Task: estimate the r2SCAN on HSE06 geometries result for a complex of a substitutional gallium dopant and a substitutional gallium dopant in diamond cubic elemental silicon (Fd-3m) (charge -1, spin 1/2, about D3d symmetry, nucleus: Si with 3 Si at 2.34 to 2.36 Å and 1 Ga at 2.38 Å, 2.38 Å from the atom with the most spin, mean of 6 alike).
Answer: spin density integrated over the atom's Voronoi cell 0.027 electrons

Task: estimate the PBEsol on HSE06 geometries result for a missing hafnium atom in hafnon (hafnium(IV) silicate) (charge +1, spin 1/2, about C1 symmetry, nucleus: Hf with 8 O at 2.05 to 2.38 Å, 2.34 Å from the atom with the most spin) (remark: the state is in doubt).
Answer: spin density integrated over the atom's Voronoi cell -0.009 electrons

Task: estimate the PBEsol on HSE06 geometries result for a copper dopant on a hafnium site in monoclinic hafnium zirconate (Pc) (polar orthorhombic phase, Hf and Zr in alternate (001) planes, charge -1, spin 1, about C1 symmetry, nucleus: Zr with 7 O at 2.04 to 2.28 Å, 3.5 Å from the atom with the most spin).
Answer: spin density integrated over the atom's Voronoi cell 0.006 electrons

Q: What does r2SCAN on HSE06 geometries give for a complex of a carbon dopant on a silicon site and a missing nitrogen atom in β-trisilicon tetranitride (P63/m) (charge 0, spin 1/2, on the N site with 3 Si at a mean 1.73 Å, about Cs symmetry, nucleus: Si with 3 N at 1.75 to 1.77 Å, 3.28 Å from the atom with the most spin)?
A: The spin density integrated over the atom's Voronoi cell is 0.011 electrons.

Task: estimate the hybrid DFT (HSE06) result for a complex of a titanium dopant on a silicon site and a missing silicon atom in 4H-carborundum (4H polytype, charge -3, spin 1/2, on the hexagonal site of Si and the quasi-cubic site of Si, about C1 symmetry, nucleus: C with 3 Si at 1.80 to 1.82 Å, 3.37 Å from the atom with the most spin).
Answer: spin density integrated over the atom's Voronoi cell 0.057 electrons, PAW-sphere s spin population of the atom 0.003 electrons and net p-electron spin within the atom's projector augmented-wave sphere 0.031 electrons

Q: What does DD-PBE0 on HSE06 geometries give for a complex of a carbon dopant on a nitrogen site and a missing oxygen atom in sinoite (disilicon dinitride oxide) (charge +2, spin 1/2, about C1 symmetry, nucleus: Si with 1 O at 1.62 Å, 2 N at 1.72 Å and 1 C at 1.81 Å, 1.81 Å from the atom with the most spin)?
A: The spin density integrated over the atom's Voronoi cell is 0.014 electrons.

Q: What does hybrid DFT (HSE06) give for a missing silicon atom in quartz (silicon(IV) oxide) (P3221) (charge -3, spin 1/2, about C1 symmetry, nucleus: Si with 4 O at 1.61 to 1.64 Å, 1.61 Å from the atom with the most spin) (remark: HSE06, which gave the structure, may spread the hole too far)?
A: The spin density integrated over the atom's Voronoi cell is 0.002 electrons, the PAW-sphere s spin population of the atom is -0.004 electrons, the net p-electron spin within the atom's projector augmented-wave sphere is -0.005 electrons and the d-orbital spin population in the atom's PAW sphere is 0.007 electrons.

Task: estimate the hybrid DFT (HSE06) result for P on Ge's site next to a vacancy of Si in zinc-blende SiGe (F-43m) (an ordered alloy, charge 0, spin 1/2, about Cs symmetry, nucleus: Si with 4 Ge at 2.40 to 2.41 Å, 6.1 Å from the atom with the most spin, mean of 2 alike).
Answer: spin density integrated over the atom's Voronoi cell 0.019 electrons, PAW-sphere s spin population of the atom 0.001 electrons and net p-electron spin within the atom's projector augmented-wave sphere 0.007 electrons

Task: estimate the hybrid DFT (HSE06) result for a complex of interstitial oxygen and interstitial oxygen in monoclinic hafnium(IV) oxide (charge +1, spin 1/2, about C1 symmetry, nucleus: Hf with 8 O at 2.04 to 2.82 Å, 2.82 Å from the atom with the most spin).
Answer: spin density integrated over the atom's Voronoi cell -0.002 electrons, net p-electron spin within the atom's projector augmented-wave sphere 0.001 electrons and d-orbital spin population in the atom's PAW sphere -0.003 electrons

Task: estimate the DD-PBE0 on HSE06 geometries result for interstitial phosphorus in zinc blende indium monophosphide (charge 0, spin 1/2, about Cs symmetry, nucleus: In with 4 P at 2.52 to 2.57 Å, 4.12 Å from the atom with the most spin).
Answer: spin density integrated over the atom's Voronoi cell 0.006 electrons